{"formula": "Ag", "case": "(001)-oriented film, thickness ≈ 10 Å, Ti substituted for the outermost Ag", "xc": "DFT (PBEsol)", "work function [eV]": 4.32}
{"formula": "MgAl", "sg": "P2/m", "case": "(001) surface, 7.6 Å film", "xc": "DFT (PBE)", "work function [eV]": 3.38}
{"formula": "NiPtGe2", "sg": "Pmc21, orthorhombic", "case": "(010) surface plane, 12.1 Å thick", "xc": "DFT (PBE)", "work function [eV]": 4.70}
{"formula": "Bi2MnCa", "sg": "P4/nmm, tetragonal", "case": "(100) surface plane, 4.6 Å thick", "xc": "DFT (PBE)", "remark": "not the ground state", "work function [eV]": 3.89}